Compound; Space group; Case; Method; Remark; Calculated band gap [eV]; measured
orthorhombic Tl2Cu2SnSe4(110) slab; Fmm2, No. 42; film 16.0 angstroms in thickness; r²SCAN; doubtful: the cells may differ in a second way, such as a distortion that only some of them made, so their differences needn't come from the stated change; 0.8; -
YZnSbO; P4/nmm; (100) surface, 6.1 Å film; BEEF-vdW; -; 0.0; -
trigonal Ba6Mg6As5PH6; P31m, No. 157; -; r²SCAN; -; 2.2; -
ErAgTe2; P-421m; (001) surface, 9.4 Å film; r²SCAN; doubtful: the cell isn't fully relaxed; 0.3; -
LaFe2Si; R3m; (11-20) surface, 7.8 Å film; r²SCAN; -; 0.0; -
BaMnFeAs2; I-4m2; -; HSE06; -; 0.0; -
rhombohedral Ga2Al2NP3(11-20) slab; R3m, No. 160; film 7.3 angstroms in thickness; GGA-PBEsol; -; 1.5; -
monoclinic Au6Ag5Sn; C2/m, No. 12; -; GGA-PBEsol; -; 0.0; -
MnBeTe2; Cm; -; HSE06; not the ground state; 1.7; -
monoclinic Y6N5F; C2/m, No. 12; -; HSE12s; -; 0.0; -
orthorhombic ZrVCo; Imma, No. 74; -; GGA-PBEsol; -; 0.0; -
full-Heusler Ba2AuSb; -; -; r2SCAN+D4; -; 0.9; -
D019 TiCo3(0001) slab; P63/mmc, No. 194; film 8.2 angstroms in thickness; r²SCAN; doubtful; 0.0; -
trigonal stannic oxide (SnO2); P-3m1, No. 164; 2D sheet, 2L; rev-vdW-DF2; -; 2.2; bulk SnO2 (rutile, P42/mnm): band gap 3.6 eV (single crystal)
monoclinic Hf2ZrVMn2Si4; Cm, No. 8; -; GGA-PBEsol; -; 0.0; -
rhombohedral RbAlSbH; R3m, No. 160; -; HSE06; -; 2.4; -
cubic TaPtCuZn; F-43m, No. 216; -; r2SCAN+D3(BJ)-ATM+SOC; -; 0.0; -
tetragonal VRh2Ga(100) slab; I4/mmm, No. 139; film 7.8 angstroms in thickness; HISS; -; 0.0; -
trigonal La2Pt3NiIn2; P3m1, No. 156; -; HSE06; -; 0.0; -
orthorhombic Co4Pd3(010) slab; Immm, No. 71; film 8.8 angstroms in thickness; GGA-PBEsol; -; 0.0; -
YMnGe; -; (001) film, about 14 Å thick (on the ordered crystal's own axes), with La for the outermost Y; HSE06; -; 0.0; -
tetragonal Ti2VSn(110) slab; P4/mmm, No. 123; film 4.7 angstroms in thickness; GGA-PBEsol; -; 0.0; -
tetragonal CaMgInZn4; I-4m2, No. 119; -; GGA-PBEsol; -; 0.0; -
tetragonal YIrPtSi2(100) slab; P4/nmm, No. 129; film 6.1 angstroms in thickness; HSE06; -; 0.0; -
rhombohedral Bi3Te4; R-3m, No. 166; 2D sheet, 2L; HSE06+D3(BJ); -; 0.0; -
monoclinic BeMg2ZnS4; C2, No. 5; -; HSE06; -; 4.4; -
tetragonal PdAuIn4(101) slab; P4/mmm, No. 123; film 14.9 angstroms in thickness; r²SCAN; -; 0.0; -
tetragonal K2Mg2AsBi; P4mm, No. 99; -; DD-RSH-CAM; -; 1.4; -
K2TeI4; I4/mmm; -; DD-r2SCANH; -; 3.1; -
monoclinic Ga3Al2P5(100) slab; C2, No. 5; film 12.9 angstroms in thickness; HSE06; -; 1.9; -
tetragonal HfTi4Zn5; P4/mmm, No. 123; -; r²SCAN; -; 0.0; -
monoclinic V2Sn3Te10; C2/m, No. 12; -; HSE06; -; 0.0; -